Calculated properties

tetragonal CClP (I4mm) was studied in HSE06+D3, where its calculated electronic band gap equals 4.44 eV.

Within r2SCAN, monoclinic O2PbS2Sr2 (C2/m) is found to have a calculated electronic band gap of 1.60 eV.

Within MS2, monoclinic Fr4Mg2Se3Te (Cm) is found to have a calculated electronic band gap of 2.31 eV.

Within HSE06, triclinic Cu2SSc2Se2Te (P1) is found to have a calculated electronic band gap of 1.11 eV.

monoclinic C7H4I2Se (P21/m) (fixed C7H4Br2Se cell) was studied in PBEsol+D3(BJ), where its calculated electronic band gap equals 0.53 eV.

Co3Ga2SnGe (C2/c) (spins ferromagnetic) was studied in HSE06, where its calculated electronic band gap equals 0.00 eV.

Within HSE06, hexagonal IrLa3Mg3Pd2 (P-62m) is found to have a calculated electronic band gap of 0.00 eV.

Within LDA, monoclinic Al5As4Ga3P4 (Cm) is found to have a calculated electronic band gap of 0.42 eV.

orthorhombic NiRu3 (Imm2) was studied in r2SCAN, where its calculated electronic band gap equals 0.00 eV.

CsCl-type cesium bromide was studied in evGW@r2SCAN, where its calculated electronic band gap equals 7.83 eV. In experiments on it, the band gap is 7.3 eV (CsCl type, mostly low-temperature values).

Within mBEEF, rhombohedral Ge2P2Sr (R-3m) (uniaxial strain ε = -0.75% along [0001]) (remark: doubtful: the gap is so narrow that the bands may be crossed or inverted) is found to have a calculated electronic band gap of 0.11 eV.

Within r2SCAN+D3(BJ), C6H6N2O2Te (P-1) (at 2 GPa) is found to have a calculated electronic band gap of 2.18 eV.